First-principles data

r2SCAN+rVV10 run on AuInS2 in #49 finished: C44 = 11.4 GPa, C55 = 9.9 GPa, C66 = 22.7 GPa
r²SCAN run on NaZnHP2O7 in #2 finished: C44 = 34.5 GPa, C55 = 28.0 GPa, C66 = 48.2 GPa, C14 = 4.8 GPa, C15 = 2.7 GPa, C16 = -2.7 GPa
r²SCAN run on ordered Mg0.75Zn0.25O in #8 finished: C46 = 3.3 GPa
r²SCAN run on Sc2MnPtC in P4/mmm finished: C11 = 275 GPa, C12 = 55.8 GPa, C13 = 60.6 GPa, C33 = 295 GPa, C44 = 65.5 GPa, C66 = 69.2 GPa
r²SCAN run on Ba5In2As in I4/mcm finished: C11 = 35.4 GPa, C12 = 19.7 GPa, C13 = 16.2 GPa, C33 = 25.7 GPa, C44 = 10.3 GPa, C66 = 9.1 GPa
r2SCAN+rVV10 run on C8H6N6O5 in #2 finished: C45 = 1.5 GPa, C46 = 0.9 GPa, C56 = 2.5 GPa
r²SCAN run on LaCo2Ga9 in #191 finished: C11 = 154 GPa, C12 = 99.9 GPa, C13 = 55.1 GPa, C33 = 153 GPa, C44 = 53.0 GPa
r²SCAN run on CaYAl3O7 in #4 finished: C46 = -2.4 GPa
r²SCAN run on La3AgAl2 in #123 finished: C11 = 71.0 GPa, C12 = 30.6 GPa, C13 = 45.9 GPa, C33 = 74.5 GPa, C44 = 33.6 GPa, C66 = 44.8 GPa
r²SCAN run on TiCo2Cu in #123 finished: C11 = 300 GPa, C12 = 118 GPa, C13 = 154 GPa, C33 = 240 GPa, C44 = 146 GPa, C66 = 134 GPa
r²SCAN run on ordered W1.5Mo1.5B2 in #38 finished: C44 = 200 GPa, C55 = 215 GPa, C66 = 213 GPa
r2SCAN+rVV10 run on PdTe5 in P2/m finished: C46 = -9.3 GPa
r2SCAN+rVV10 run on BaSiSe3 in #12 finished: C11 = 41.1 GPa, C12 = 19.8 GPa, C13 = 26.4 GPa, C22 = 75.4 GPa, C23 = 24.6 GPa, C33 = 45.7 GPa
r2SCAN+rVV10 run on KMgBi in P4/nmm finished: C11 = 55.2 GPa, C12 = 7.4 GPa, C13 = 13.5 GPa, C33 = 37.4 GPa, C44 = 10.4 GPa, C66 = 19.6 GPa
r²SCAN run on Y3Ir2AuIn3 in #189 finished: C11 = 144 GPa, C12 = 96.1 GPa, C13 = 95.2 GPa, C33 = 124 GPa, C44 = 56.5 GPa
r2SCAN+rVV10 run on AuF in #62 finished: C11 = 74.9 GPa, C12 = 63.1 GPa, C13 = 36.7 GPa, C22 = 182 GPa, C23 = 60.5 GPa, C33 = 36.6 GPa
r2SCAN+rVV10 run on CuSiF6·4H2O in #14 finished: C44 = 13.7 GPa, C55 = 31.4 GPa, C66 = 19.6 GPa, C15 = -15.0 GPa, C25 = -3.5 GPa, C35 = -12.5 GPa
r2SCAN+U run on PbCoOsO6 in #149 finished: C11 = 245 GPa, C12 = 114 GPa, C13 = 55.1 GPa, C33 = 93.4 GPa, C44 = 44.5 GPa, C15 = -15.5 GPa
r2SCAN+rVV10 run on SiSe in #36 finished: C11 = 152 GPa, C12 = 17.3 GPa, C13 = 2.8 GPa, C22 = 27.3 GPa, C23 = 6.7 GPa, C33 = 102 GPa
r²SCAN run on Y2Ni3AuSi4 in P-4m2 finished: C11 = 250 GPa, C12 = 67.8 GPa, C13 = 112 GPa, C33 = 238 GPa, C44 = 86.5 GPa, C66 = 52.7 GPa
r²SCAN run on Ca2RhPt3Al4 in #115 finished: C11 = 157 GPa, C12 = 89.8 GPa, C13 = 99.4 GPa, C33 = 159 GPa, C44 = 38.7 GPa, C66 = 51.8 GPa
r²SCAN run on La3NbO4Se2F2 in #62 finished: C11 = 172 GPa, C12 = 72.3 GPa, C13 = 62.3 GPa, C22 = 218 GPa, C23 = 70.0 GPa, C33 = 142 GPa
r2SCAN+rVV10 run on C36H44 in P-1 finished: C44 = 6.2 GPa, C55 = 7.6 GPa, C66 = 12.1 GPa, C14 = 2.2 GPa, C15 = 0.5 GPa, C16 = 12.4 GPa
r²SCAN run on Mg6RhPt in #139 finished: C11 = 121 GPa, C12 = 39.1 GPa, C13 = 50.0 GPa, C33 = 54.0 GPa, C44 = 54.9 GPa, C66 = 45.6 GPa